Computed values

Q: What does PBEsol on HSE06 geometries give for interstitial Co in monoclinic HfO2 [P21/c] (charge +1, spin 1, about Ci symmetry, nucleus: O with 4 Hf at 2.17 to 2.27 Å, 2.61 Å from the atom with the most spin, mean of 2 alike)?
A: The isotropic ¹⁷O hyperfine constant A_iso is -7.56 MHz, the ¹⁷O anisotropic hfi parameter (A∥ − a)/2 is -2.41 MHz, the quadrupolar coupling constant χ of oxygen-17 is 1.17 MHz and the ∫(ρ↑ − ρ↓) dV over the atom's Voronoi cell is 0.025 electrons.